First-principles data

At the DFT-r2SCAN level, an O atom (bonded to 2 Ga and 1 Zn at 1.83 to 1.90 Å) in low-density non-crystalline InGaZnO₄ (mass density 4.75 g/cm³) (pristine structure from quench run 3) (remark: such values missed their lab check; a learned potential made the glass) shows a ¹⁷O quadrupolar coupling constant C_Q of 4.48 MHz and a quadrupole asymmetry parameter η of 0.31. According to PBEsol ΔSCF on r2SCAN+rVV10 geometries, a Si atom (bonded to 4 F) of intact adsorbed SiF4 on bare Mo(110) (coverage 0.89 per nm²) (remark: its lab check passed, but had no case like this; at best metastable, as a reacted form is lower) has a Si 2p3/2 binding energy (referenced to the Fermi level, calibrated to one measured line) of 102.27 eV. According to DFT-r2SCAN, an O vacancy decorated with 2 F near the interface of amorphous SiO₂ on amorphous InGaZnO₄ (model no. 2) (d_int = 5.7 Å (in a-SiO₂, from interface #1)) (remark: one site in one model; not checked against measurements) has a reaction energy of passivation with F₂ as the atomic reservoir, EF at midgap of amorphous InGaZnO₄ (negative if exothermic) of -9.24 eV and an E_pass for passivation with 2 HF molecules and H₂ evolution, negative if exothermic, EF = midgap of amorphous InGaZnO₄ of -3.60 eV. According to one-shot HSE06 on r2SCAN+rVV10 orbitals and geometries, a vacuum-separated HfO₂ (100) slab containing 6 cation planes and constructed from the antipolar orthorhombic structure (space group Pbca) (bare slab, lateral cell dimensions optimized, areas based on the original cut, indices in the 10.0 × 5.2 × 5.0 Å basis) (remark: not checked against measurements; the k-mesh can miss a band edge) has an electron affinity (EA) based on the bulk conduction band edge, averaged over the top and bottom surfaces of 2.64 eV. According to DFT-PBEsol, interstitial O at the asymmetric 77° grain boundary (9 -5 -4 -3)/(-3 8 -5 -7) in hcp Ru (site ranked 35 of 116 from the most stable by a learned potential, 1.09 solute atoms per nm²) (remark: not checked against measurements; the solute changed the boundary's structure; it moved off that site as it relaxed) has a segregation energy vs. lowest-energy bulk site in Ru (E_seg < 0: bound) of -1.40 eV. According to harmonic transition-state theory on RPBE//rev-vdW-DF2, the reaction CoCl2* + B* → CoCl* + BCl* on Co(0001) (remark: the saddle is only one stage's, and another may be higher; a lower path, on which other bonds change too, may exist; DFT didn't follow the whole path) has a log10 of the forward rate coefficient in s⁻¹ per surface site at 200 °C, for unit coverages of the reactants of 8.3, a log10 of the forward rate coefficient in s⁻¹ per surface site at 300 °C, for unit coverages of the reactants of 9.0, a log10 of the forward rate coefficient in s⁻¹ per surface site at 400 °C, for unit coverages of the reactants of 9.5 and a log10 of the site-normalized backward rate constant in s⁻¹ at unit coverages, 300 °C of 1.4. According to PBE0-D3(BJ)//ωB97X-D3(BJ), the gas-phase dissociative electron attachment e⁻ + SiHFClBr → SiHClBr⁻ + F (remark: not checked against measurements) has a thermodynamic threshold energy at 0 K of 3.96 eV. According to DFT-PBEsol, the band of the O-H stretch of hydrogen-bonded OH bonded to two Al (the lower in wavenumber of 2 such; one mode per cell) at the reacting site after the step O-H* + O-MoF5* → (O)2MoF4* + HF (earlier: MoF6 binds at O-H and loses F as HF) on hydroxyl-covered (0001) face of alpha-Al₂O₃ with 15.3 bridged OH groups/nm² (1.4 nm² supercell) (remark: not checked against measurements; the product may have lower forms) has an IR intensity per cell with the field normal to the surface of 58 km/mol. According to harmonic transition-state theory on r2SCAN+rVV10//rev-vdW-DF2, the reaction Me-amd* + N2H4* → HMe-amd* + NH2NH* on Cu(111) (HMe-amd: N,N'-dimethylacetamidine, Me-amd: N,N'-dimethylacetamidinate) (remark: the same calculation in rev-vdW-DF2 missed its lab check on barriers) has a log10 of the forward rate coefficient in s⁻¹ per surface site at 200 °C, for unit coverages of the reactants of 7.5, a log10 of the forward rate coefficient in s⁻¹ per surface site at 300 °C, for unit coverages of the reactants of 8.1, a log10 of the forward rate coefficient in s⁻¹ per surface site at 400 °C, for unit coverages of the reactants of 8.5 and a log10 of the site-normalized backward rate constant in s⁻¹ at unit coverages, 300 °C of 9.3. At the rev-vdW-DF2 level, CH₃C(CH₂)CH₃(ads) on NiAl(110) with Al/Ni termination shows a zero-point energy change on adsorption (ΔZPE) of 0.01 eV, a Bader net charge Q_ads of -0.03 e, a ΔΦ upon adsorption (1 adsorbate per 0.94 nm²) of -0.60 eV and a maximum harmonic vibrational wavenumber of the adsorbate of 3116 cm^-1. According to BEEF-vdW on rev-vdW-DF2 geometries, an ordered monolayer of the sulfonic acid C8H18O3S (R-SO3H → RSO3* + H*, R = octyl, H* on a surface anion) on (1̄11) face of bare monoclinic ZrO₂ (areal density 4.51 nm⁻², 2-molecule supercell) (remark: this kind of calculation missed its lab check; such changes were mostly too negative) has a work function change upon coating (vacuum level shift, no band bending) of -0.35 eV. According to ωB97M-V//ωB97X-D3(BJ), gaseous SbH2(vinyl) (name: dihydrido(vinyl)antimony) has a ΔE_relax (cation, neutral geometry → rearranged cation geometry) of -1.92 eV. At the r2SCAN+rVV10 level, wurtzite AlN alloyed with Mg and Zr at 8.33% and 8.33% of the cation sites, respectively (zero stress, single Al₄₀Mg₄Zr₄N₄₈ SQS, homogeneous polarization switching via the nonpolar h-BN-like phase) (remark: this method missed its lab check; real films switch at far lower fields) shows a homogeneous-switching coercive field from the path's steepest slope, forward of 21.6 MV/cm and an Ec,int from the path's maximum slope, backward direction of 20.8 MV/cm. At the transition-state theory on HSE06-D3(BJ)//r2SCAN+rVV10 level, the reaction O-H* + AlCl3 → O-AlCl2* + HCl (first ligand exchange) on α-cristobalite SiO2(101) with 4.9 single silanols per nm² (1.63 nm² cell) (remark: r2SCAN+rVV10 missed its lab check on barriers; a lower path may exist) shows a log₁₀ of the first-order rate constant for reaction from the adsorbed state, in s⁻¹, at 100 °C of 3.6, a log₁₀ of the first-order rate constant for reaction from the adsorbed state, in s⁻¹, at 200 °C of 5.4, a log₁₀ of the first-order rate constant for reaction from the adsorbed state, in s⁻¹, at 300 °C of 6.5 and a log₁₀ of the first-order rate constant for reaction from the adsorbed state, in s⁻¹, at 400 °C of 7.3. According to DFT-r2SCAN, a Rh-on-Si substitution in alpha-silicon nitride (6c Wyckoff site, 4 N neighbors, mean distance 1.74 Å) (remark: the spin is unsure) has a number of unpaired electrons (q = +1) of 0.0, a number of unpaired electrons (q = 0) of 1, a number of unpaired electrons (q = -3) of 0.0, a number of unpaired electrons (q = -4) of 1 and a number of unpaired electrons (q = -5) of 0.0. According to PBEsol + Boltzmann transport with a constant mean free path, MoAl₅ [P6₃22] (r2SCAN lattice parameters and atomic positions) (remark: the same calculation in r2SCAN missed its lab check) has an apparent carrier density 1/(e·abs(⟨RH⟩)) at 295 K of 1.94 ×10²² cm⁻³ and a μH(295 K) per nm of mean free path of 1.26 cm2/V·s. According to r2SCAN+rVV10, the SiCl₂/Ge(100) adsorption system, bare p(2×2) substrate with buckled dimers (non-dissociative adsorption, θ = 0.78 nm⁻²) has a sum of the net atomic Bader charges over the adsorbate of -0.01 e and a vacuum level shift ΔE_vac due to adsorption of 0.26 eV. At the r2SCAN+rVV10 level, the reaction SiF4(g) → SiF3* + F* (dissociative adsorption) at the two atoms of one dimer (bare Si and bare Si) on otherwise hydrogen-terminated Si(001)-2×1 surface (2.36 nm² surface cell) (remark: not checked against measurements) shows a reactant adsorption energy (negative if bound) of -0.28 eV and an energy of reaction from isolated reactants to product of -1.99 eV. At the LAK on r2SCAN geometries level, an O atom (bonded to 1 In, 1 Ga and 2 Zn at 1.93 to 2.19 Å) in amorphous In-Ga-Zn-O (In:Ga:Zn = 1:1:2) (pristine structure from quench run 3) (remark: such values missed their lab check; a learned potential made the glass) shows a ¹⁷O quadrupolar coupling constant C_Q of 2.33 MHz. At the PBEsol on r2SCAN+rVV10 geometries level, TiO₂:Al,F (rutile, 1 Al_Ti + 1 F_O in 8 f.u.) (coherent (110) epitaxy on MoO₂, most stable of the configurations tested, P1, ideal rutile setting with a ≤ b) (remark: not checked against measurements) shows a mean Born effective charge Z*aa of Al of 3.40 e, a mean Al BEC along b of 3.42 e, an average Born effective charge of Al along the c axis of 3.86 e, a mean Born effective charge Z*aa of Ti of 5.18 e, a mean Ti BEC along b of 5.10 e and an average Born effective charge of Ti along the c axis of 6.79 e. At the ωB97X-D3(BJ) level, gaseous Ni(OH) (name: hydroxonickel) shows a net atomic charge of nickel in the Hirshfeld scheme of 0.28 e, a q_Hirshfeld(OH) of -0.28 e, a net Hirshfeld spin population at the Ni site of 0.91 and a Hirshfeld fragment spin population ρ_spin of the hydroxo ligand of 0.09. According to ωB97M-V//ωB97X-D3(BJ), gaseous SiEt(OMe) (name: ethyl(methoxo)silicon) has a proportion of Si 3p character in the vertically ionised molecular orbital of 40 %, a proportion of Si 3s character in the vertically ionised molecular orbital of 23 %, a proportion of C 2p character in the vertically ionised molecular orbital of 19 %, a proportion of O 2p character in the vertically ionised molecular orbital of 8 % and an RMS radius of the orbital vacated by vertical ionization of 1.8 angstrom. At the r2SCAN on HSE06 geometries level, a C monovacancy in 3C-silicon carbide [F4̄3m] (3C polytype, charge +1, spin 1/2, about Cs symmetry, nucleus: Si with 3 C at 1.86 to 1.90 Å, 3.04 Å from the atom with the most spin) (remark: the isotropic part lacks core polarization) shows an isotropic hyperfine constant a(²⁹Si) of -127 MHz and an axial component b of the ²⁹Si hyperfine tensor (A∥ = a + 2b) of -15.9 MHz. According to r2SCAN with semicore states, a Ga atom (bonded to 4 O at 1.82 to 1.87 Å) (the higher in coupling of 2 such) in amorphous Ga-Zn oxide (Ga:Zn = 2:1) (defect-free, quenched sample 1) (remark: such values missed their lab check; a learned potential made the glass) has a gallium-71 quadrupolar coupling C_Q of 18.8 MHz. At the B2GP-PLYP-D3(BJ)//ωB97X-D3(BJ) level, gaseous AlH(CF3) (name: hydrido(trifluoromethyl)aluminium) (remark: not checked against measurements) shows a vertical ionisation energy (VIE) of 8.60 eV, a first adiabatic ionization energy (cation relaxes to a rearranged structure) of 6.08 eV, a vertical EA of 1.31 eV, an electron affinity E(optimized neutral) − E(optimized anion) of 1.75 eV and a negative-ion vertical detachment energy of 2.14 eV.